Computed values

Formula	Symmetry	System	Method	Remark	Result
titanium monosilicide	Pnma	rearranged defect that replaces one Ti with B	RPBE + defect scattering theory	not checked against measurements; only the initial slope, as a whole at.% may add far less; less reliable, as a host atom has left its site	isotropic average of the dilute-limit defect resistivity per at.% 76.8 μΩ cm per at.%
hydrogen interstitial defect in a-In-Si-O, In/Si = 14/1	-	-	HSE06 (relaxed in HSE06)	a learned potential made the glass; not checked against measurements; the RPA puts such levels lower in energy	s.d. across samples of the charge transition level (CTL) for +1/-1 (each charge at its own lowest-energy site, hydride-only data for charge -1) 0.16 eV
the reaction 3 Rh(Me-amd)(CO)2(g) + 2 Si2H6(g) → Rh3Si4(s) + 3 CH3NCCH2(g) + 3 HCN(g) + 6 CO(g) + 21/2 H2(g)	-	Me-amd: N,N'-dimethylacetamidinate	RPBE//rev-vdW-DF2	this method missed its lab check, putting depositions too far uphill	electronic energy change of the reaction, ΔE 7.52 eV; free energy of reaction, ΔGr, at 200 °C and a partial pressure of 1 bar for each gas -5.31 eV; free energy of reaction, ΔGr, at 300 °C and a partial pressure of 1 bar for each gas -7.57 eV; free energy of reaction, ΔGr, at 400 °C and a partial pressure of 1 bar for each gas -9.85 eV
initially bare rutile GeO2(110), after adsorbing 8.4 HCl per nm²	-	reaction HCl(g) → HCl(surface, split or whole), 1.07 nm² cell	RPBE//r2SCAN+rVV10	not checked against measurements; sensitive to the slab's thickness	coverage-averaged reaction energy, 0 → this coverage -0.21 eV; coverage-averaged reaction energy, 5.6 nm⁻² → this coverage 0.12 eV
TS for the homogeneous vapor-phase exchange of ligands that converts NbBr5 and BCl3 into NbBr4Cl and BBrCl2	-	reaction step 1 of 2 on the singlet potential energy surface	ωB97X-D3(BJ)	-	r_B–Br (bond formed during the reaction) 2.49 angstrom; Mayer bond index of the B-Br bond that the reaction creates 0.36
a free-standing (-111) film of 6 cation layers cut from monoclinic (P21/c) Hf0.5Zr0.5O2	-	Hf and Zr in alternate planes, bare, doped with 2 Nd for Hf and 1 O vacancy per 44 Å² cell, dopants in the second cation layer	one-shot HSE06 on r2SCAN+rVV10 orbitals and geometries	the same calculation in r2SCAN+rVV10 missed its lab check; includes a move of the O vacancy to the surface	segregation energy relative to the film midplane, with E_seg < 0 meaning segregation is favourable -0.436 eV per Nd
gaseous ScCl2(NHtBu)	-	name: (tert-butylamido)dichloroscandium	PBE0-D3(BJ)//ωB97X-D3(BJ)	not checked against measurements	vertical IP 8.97 eV; adiabatic IE with rearrangement upon ionization 8.13 eV; vertical electron affinity EA_v 0.93 eV; adiabatic electron affinity EA_ad 1.13 eV; vertical photodetachment energy of the anion 1.36 eV
polar o-phase (Pca21) HfO2 (111) film with 6 layers of metal ions and vacuum on both sides	-	polar axis c, with 1 × (OH⁻ added on the positive face and H⁺ added on the negative face), doped with 1 Si for Hf per 45 Å² cell, dopants in the outermost cation layer at the polarization's negative face	r2SCAN on r2SCAN+rVV10 geometries	the same calculation in r2SCAN+rVV10 missed its lab check; includes a lasting rearrangement of the host	segregation energy relative to the film center (negative = favorable) -1.330 eV per Si
GaAs(100)-(2×2), ending in As-S pairs	-	recoil ejection of S from the surface, θ = 0° kick along the outward normal to S, 7.263 eV, anchored by 2 S-Ga and 1 S-As bonds, 0.35 Å below the highest atom, 1.28 nm² cell, 0 K, single trajectory	r2SCAN molecular dynamics	-	ΔE_pot(t = 93.7 fs) 5.59 eV; ΔE_pot(t = 117.76 fs) 5.62 eV; ΔE_pot(t = 142.9 fs) 5.63 eV
In3AlAs4	P-43m	Cd substitutional on Al (Cd(Al)), ordered alloy	HSE06	not checked against measurements	highest stable defect charge state 0.00 e; lowest stable charge state q -1 e
diamond-cubic Ge	Fd-3m	In on Ge's site next to interstitial F, at the measured lattice, charge 0, C1 but nearly Cs symmetry, atom: the defect's F, with 1 Ge and 1 In as neighbours	r2SCAN	the cell may be too small	on-site force constant along the stiffest axis (all other atoms fixed) 19.0 eV/Å²; on-site IFC (intermediate axis, other atoms fixed) 3.61 eV/Å²; smallest eigenvalue of the on-site force-constant matrix with all other atoms held fixed 0.80 eV/Å²
reaction MoH2Cp2* → MoH2(cyclo[CCHCHCHCH])(Cp)* + H* on Mo(110) precovered with 11.4 O per nm²	-	in-plane cell area 1.75 nm²	rev-vdW-DF2	the layer has a lower arrangement that the search missed; the barrier may be far too high, as the path may not begin at the reactant's lowest pose	ν‡ (magnitude of the imaginary frequency, fixed slab) 914 cm^-1; transition-state net Bader charge of the adsorbate -0.69 e; zero-point energy contribution to the forward activation barrier -0.16 eV
Si2N2O/Si(001) stack	-	Si atom (bonded to 1 N at 1.76 Å and 3 Si at 2.35 to 2.47 Å; 1.3 Å from the defect's centre; 0.7 Å into the Si from the interface) at an O vacancy (charge 0; 0.5 Å into the amorphous Si2N2O from the interface) in a stack	HSE06 ΔSCF	atoms' shifts narrowly missed their lab check; one small model of the interface; the frozen core made Si's shifts 12% too large in test molecules	Si 2p core-level binding-energy shift ΔEB from the average peak position inside the pristine silicon 0.81 eV
orthorhombic Pmc2₁ MgZnO2 with Zr at 1.3×10²¹ cm⁻³ on 6.25% of Mg sites	-	neutral dopants arranged periodically in an ordered alloy, fixed undoped r2SCAN cell, without spin-orbit interaction	TASK on r2SCAN geometries	the same calculation in HSE06 missed its lab check	conductivity effective mass along a for the undoped host with rigid bands filled to the same electron concentration 0.585 m0; optical effective mass along b of the undoped host in the rigid-band approximation at the same electron concentration 0.621 m0; cc component of the optical mass tensor for undoped host bands rigidly filled to the same electron density 0.593 m0
W diffusion along the (11-21)[1-100] symmetric tilt grain boundary in hcp Ru	-	-	PBEsol	the same calculation in r2SCAN missed its lab check	substitutional tungsten energy relative to the most stable tungsten state there 0.00 eV; E(W_Ru + V_Ru pair) − E(most stable W state there) 1.95 eV
palladium silicide	P-62m	Nb substitutional on Pd (Nb(Pd)), lowest of the nonequivalent sites, elemental-reference or zero-vacancy-energy bounds for the rich limits, equilibrium with other compounds disregarded	RPBE on r2SCAN geometries	not checked against measurements	defect formation energy of dissolved Nb, Pd-rich chemical potentials, bulk Nb reference 0.83 eV; defect formation energy of dissolved Nb, Si-rich chemical potentials, bulk Nb reference -0.16 eV